DFT results

NbAl₁₂ in Im3̄ by DFT-r2SCAN => interband imaginary permittivity ε″ at 0.5 eV 120, interband imaginary permittivity ε″ at 0.75 eV 88, interband imaginary permittivity ε″ at 1 eV 79, interband imaginary permittivity ε″ at 1.25 eV 70, interband imaginary permittivity ε″ at 1.5 eV 52, interband imaginary permittivity ε″ at 2 eV 39